compound & space group & functional & result \\
\hline
Sc2Pt9Zn & #123 & DFT (LDA) & density of electronic states g(E) within roughly 0.4 eV on either side of the Fermi level 0.686 states/eV per atom \\
InGa4AlAs5N & #143 & PET-MAD-S 1.6 (machine-learned potential) & shear modulus (VRH average) 42.61 GPa; Hill Young's modulus EH 107.2 GPa; stiffness matrix element C11 132.4 GPa; stiffness matrix element C12 48.65 GPa; stiffness matrix element C13 34.27 GPa; stiffness matrix element C33 165.9 GPa \\